Simulation summary

PtTe, thin (101)-oriented layer, about 14 Å thick, with S for the outermost Te; hybrid DFT (HSE06); electron affinity 4.93 eV
Cd2ZnS3(010) [#31], 12.1 Å film; r2SCAN+D4; ionization potential 6.14 eV
La2Cu4Zn3Ga [#115], neutral Zn vacancy (4-fold site), 30-atom cell, from the pure elements; DFT-PBEsol; formation energy 1.12 eV
Sc3Te4(001) [#12], 6.3 Å film; DFT-PBEsol; work function 4.85 eV
Zr6FeBi2 [P31m], neutral Zr vacancy (14-fold site), 27-atom cell; DFT (r2SCAN) (remark: doubtful: a label or description may not fit the structure that was computed); mean outward shift of the defect site's first shell of neighbours -0.151 Å
MgCdZn2Te4 [P3m1], (11-20) surface, 6.6 Å film; DFT-PBEsol; electron affinity 3.45 eV
SrMg2Au [Cmcm]; r2SCAN+SOC; formation energy -0.52 eV per atom
SnSiO4 [#47]; DFT (r2SCAN); formation energy -2.15 eV per atom
MgSn4Te5 [C2/m], Bi substituting for Sn (site 2 of 2), 1 in 12; N12 (remark: doubtful: it includes the strain energy of another functional's geometry); substitution energy 0.63 eV
La4RuCu3 [#25]; PET-OMAD-S (machine-learned potential) (remark: doubtful: it relaxed to a cell whose proportions differ from the given one's by over 8%); shear modulus (Hill average) 24.67 GPa; Young's modulus (Hill average) 65.00 GPa; Poisson's ratio (Hill average) 0.317; longitudinal speed of sound in a polycrystal 3.491 km/s; transverse speed of sound in a polycrystal 1.806 km/s; elastic Debye temperature 210.9 K
Ti2Sn [Cmcm], (001) surface, 4.4 Å film; BEEF-vdW; work function 4.25 eV
AlB3P2As2 [P3m1], (11-20) surface, 6.7 Å film; v2-sregTM; theoretical smallest direct gap 1.076 eV
PbIn2O4 [#227]; hybrid DFT (HSE06); volume 15.2 Å³ per atom
MoSTe [Pmmn], sheet, 1 layer; rev-vdW-DF2; electron affinity 4.11 eV
Ba2CaGa2P4 [#12]; hybrid DFT (HSE06); formation energy -0.97 eV per atom
Cs4ZnCd3As4 [#121]; DFT-PBEsol; formation energy -0.41 eV per atom
Ba2HgSb2 [Cmc21]; PET-OMat-S (machine-learned potential); formation energy -0.82 eV per atom
Zr5Se3S [#8]; DFT-PBEsol; density of states within about 0.4 eV of the Fermi level 0.643 states/eV per atom; energy of mixing from Zr5Se4 and Zr5S4 in the I4/m structure 1.281 meV/atom
CuFeCo4Se8 [#119], neutral Se vacancy (next to 3 Co and 1 Cu), 28-atom cell; DFT (r2SCAN) (remark: not the ground state); density of states within about 0.4 eV of the Fermi level 0.395 states/eV per atom; largest spin moment on one atom 3.194 μB
PtNiF2 [#166]; DFT-PBEsol; lowest optical phonon at the zone centre (negative if imaginary) 25.05 cm⁻¹
Ti5Co3 [#193], neutral interstitial O atom, 32-atom cell, Ti-rich; DFT (r2SCAN); formation energy -5.97 eV
AuCuSn2 [#2], In substitutional on Au (site 1 of 2), 1 in 6; PET-OMAD-S (machine-learned potential); substitution energy 0.87 eV
Cd4FeOSe4(100) [#82], 18.1 Å film; DFT-PBEsol; density of states within about 0.2 eV of the Fermi level 0.414 states/eV per atom; spin polarisation near the Fermi level -97.24 %; largest spin moment on one atom 3.229 μB
HfTiSb [P4/nmm]; DFT (r2SCAN); density of states within about 0.4 eV of the Fermi level 0.591 states/eV per atom
YNb2O6(010) [#12], 3.8 Å film; r2SCAN+D3(BJ); density of states within about 0.2 eV of the Fermi level 0.329 states/eV per atom
MgSc2Fe(110) [#123], 11.0 Å film; DFT (r2SCAN) (remark: doubtful: the cells may be in different spin or electronic states, so their differences needn't come from the stated change); surface energy 1.61 J/m²
RhMnSe4 [P2/m], sheet, 2 layers; rev-vdW-DF2 (remark: doubtful: this method may have relaxed the cell to another structure than the given one); density of states within about 0.2 eV of the Fermi level 0.413 states/eV per atom; spin polarisation near the Fermi level 48.32 %; largest spin moment on one atom 2.528 μB
Ta4Se3S5 [#8]; HSE06+D3(BJ); volume 19.1 Å³ per atom
ScFeCo2C [P4/mmm], neutral C vacancy, 30-atom cell, from the pure elements; DFT (r2SCAN) (remark: doubtful); formation energy 0.26 eV
In3Ga4P3As4 [#160], neutral In vacancy (next to 4 P), 42-atom cell; DFT (r2SCAN) (remark: doubtful: the moment doesn't fit the electron count, so bands are partly filled on this k-mesh); net spin moment of the cell 2.111 μB; largest spin moment on one atom 0.448 μB
NbW2Mo4 [Fmmm], (100) surface, 4.7 Å film; DFT (r2SCAN); work function 3.91 eV
ZnGeS3 [#148]; r2SCAN+D3(BJ); volume 18.9 Å³ per atom